When cubic TlPdF3 in Pm-3m, No. 221 is calculated with r2SCAN meta-GGA, the D(E) averaged from about 0.4 eV below to about 0.4 eV above EF is 0.277 states/eV per atom.

When trigonal ScMnGe in P31m, No. 157 is calculated with r2SCAN meta-GGA, the D(E) averaged from about 0.4 eV below to about 0.4 eV above EF is 0.639 states/eV per atom, the near-EF spin polarization is -34.38 % and the maximum local spin moment is 3.788 μ_B.

We ran DFT-LDA on tetragonal Pd5AgSe in P4/mmm, No. 123 and found that its D(E) averaged from about 0.4 eV below to about 0.4 eV above EF is 0.580 states/eV per atom.

When hexagonal ScTi3In3 in P63/m, No. 176 is calculated with MS0, the D(E) averaged from about 0.4 eV below to about 0.4 eV above EF is 0.920 states/eV per atom.

We ran r2SCAN meta-GGA on a neutral Te-site vacancy in tetragonal Ti2Te in I4/mmm, No. 139 (27-atom host supercell) and found that its D(E) averaged from about 0.4 eV below to about 0.4 eV above EF is 1.012 states/eV per atom.

We ran DFT-LDA on 4H(b)-tantalum diselenide and found that its D(E) averaged from about 0.4 eV below to about 0.4 eV above EF is 0.563 states/eV per atom.

When a neutral Al-site vacancy (next to 3 N) in monoclinic GaAlNAs in Cm, No. 8 (36-atom host supercell) is calculated with HSE06 hybrid DFT, the D(E) averaged from about 0.4 eV below to about 0.4 eV above EF is 0.142 states/eV per atom.

When Li substituting for Pd in MgPd2Ag in P4/mmm (1 in 16) is calculated with HSE06 hybrid DFT (remark: doubtful: the average over energy may be far from the value at the Fermi level itself, and can even change the other way), the D(E) averaged from about 0.4 eV below to about 0.4 eV above EF is 0.218 states/eV per atom.

We ran optB88-vdW on Sn substituting for Al in V3Al in Pm-3n (1 in 8) and found that its D(E) averaged from about 0.4 eV below to about 0.4 eV above EF is 1.472 states/eV per atom.

We ran DFT (PBEsol) on tetragonal PtAuPdCu3 in I4/mmm, No. 139 and found that its D(E) averaged from about 0.4 eV below to about 0.4 eV above EF is 0.517 states/eV per atom and its formation energy referenced to the P4/mmm phases of Pt2PdCu3 and Au2PdCu3 is -8.326 meV per atom.

When a neutral Ru-on-W antisite in WRuO4 in Cmmm (24-atom cell) is calculated with DFT (PBEsol), the D(E) averaged from about 0.4 eV below to about 0.4 eV above EF is 0.483 states/eV per atom.

When N on the O site in tetragonal CaCuO2 in P4/mmm, No. 123 (1 of 16 replaced) is calculated with optPBE-vdW, the D(E) averaged from about 0.4 eV below to about 0.4 eV above EF is 0.321 states/eV per atom.